Computed values

When InNa₃Cl₆ (R-3) is calculated with PET-OMAD-S+D3(BJ) (machine-learned potential), the elastic stiffness constant C44 is 13.09 GPa, the Poisson's ratio (Hill) is 0.322, the isotropic aggregate VP is 3.833 km s⁻¹, the polycrystalline transverse sound velocity is 1.962 km s⁻¹ and the elastic Debye temperature θD is 226.8 K.

We ran DFT-PBEsol on BiPd₆Eu (Cmmm) and found that its net magnetization is 0.82 μ_B/atom.

When Ru₂NdAsP (I4mm) (using the LaRu₂AsP cell parameters) is calculated with WC, the electronic density of states near the Fermi level (within about 0.2 eV) is 3.264 states/eV per atom, the spin polarization ratio near the Fermi energy is 84.36 % and the largest single-site spin moment (m_max) is 3.330 Bohr magnetons.

We ran DFT-r2SCAN on BeSnPBi (Cc) and found that its average volume per atom is 24.7 A^3/atom.

When In2SeS (P-6m2) is calculated with B3LYP, the calculated Eg^dir is 1.603 eV.

When C6H8N2O2 (P21/c) is calculated with r2SCAN+D4 (remark: doubtful: the cell may not be fully relaxed), the average electron effective mass is 2.65 m₀.

We ran PET-OMat-S (machine-learned potential) on CoFe₄Hf (F-43m) and found that its E_f is -0.12 eV atom⁻¹.

We ran WC on Sr6TaO8 (Fm-3m) (-3% biaxial strain in the (001) plane) and found that its electronic density of states near the Fermi level (within about 0.4 eV) is 0.306 states/eV per atom.

When TiIrO3 (R-3m) is calculated with DFT-PBEsol, the spin polarization ratio near the Fermi energy is 77.08 %.

We ran r2SCAN+D3(BJ) on In3Te4 (R-3m) and found that its a is 4.270 Å, its lattice constant c is 41.24 Å, its density is 6.538 g/cm^3, its avg. NN distance rNN is 2.933 Å, its shortest Te nearest-neighbour distance is 2.864 Å and its distance from Te to its farthest first-shell neighbor is 3.208 Å. Measurements on In3Te4 (R-3m) find a = 4.27, c = 40.9 Å (hR7).

We ran DFT-PBEsol on 2H-CuGaO2 (P63/mmc) and found that its min. optical phonon freq. at Γ (imag. as negative) is 54.28 cm^-1, its mean electronic dielectric constant ε∞ is 5.932 and its n∞ (orientational average) is 2.436.

We ran DFT (LDA) on AlSbSe (P2₁/m) and found that its E_f is -0.43 eV atom⁻¹.

When Ti₂ZnTe₄ (C2/m) is calculated with DFT-PBEsol, the min. optical phonon freq. at Γ (imag. as negative) is 60.29 cm^-1.

We ran DFT-PBEsol on RhSbS (Pmn2₁) and found that its average volume per atom is 18.7 A^3/atom.

When HfSn2S4Se2 (Cm) is calculated with MGGAC, the average electron effective mass is 0.81 m₀.

When Ag₂Mg₂Sr₃Sb₄ (P-3m1) (using the Sr₃Mg₂Ag₂As₄ cell parameters) is calculated with DFT-PBEsol, the electronic density of states near the Fermi level (within about 0.4 eV) is 0.136 states/eV per atom, the modulus of rigidity (Hill average) is 39.47 GPa, the Hill-averaged Young's modulus is 102.7 GPa, the elastic stiffness constant C11 is 165.6 GPa, the elastic stiffness constant C12 is 89.59 GPa and the elastic stiffness constant C13 is 55.33 GPa.